Simulation summary

Q: What does r²SCAN give for intergranular diffusion of B along the Σ13 (510)[001] symmetric tilt grain boundary of bcc W (remark: this method missed its lab check)?
A: The ΔE_seg (reference: most stable solute site in bulk W, negative = segregation favored) is -4.80 eV.